According to HISS + one-dimensional multiphonon theory with HSE06 coupling, interstitial Au in 4H-SiC (space group P63mc) (net spin 1 μB at charge +2 and 0 μB at charge +1, in a metastable form at charge +1) (remark: depends on where the coupling is taken; such values missed their lab check badly, and real capture can be far faster) has a direct multiphonon capture cross-section at 300 K (hole capture at charge +1) of 2.5e-18 cm².
At the HSE06 + one-dimensional multiphonon theory level, Bi(Si) in beta-N₄Si₃ (space group P6₃/m) (spin magnetic moments of 0 and 1 μB in charge states +1 and 0, respectively) (remark: one charge is never the lowest (negative U); such values missed their lab check badly, and real capture can be far faster) shows a direct multiphonon capture cross-section at 300 K (hole capture at charge 0) of 7.8e-20 cm², a direct multiphonon capture cross-section at 150 K (hole capture at charge 0) of 6.3e-20 cm², a direct multiphonon capture cross-section at 450 K (hole capture at charge 0) of 1.5e-19 cm², a direct multiphonon capture coefficient at 300 K (hole capture at charge 0) of 9e-13 cm³/s and an activation energy of the capture cross-section near 300 K (hole capture at charge 0) of 0.03 eV.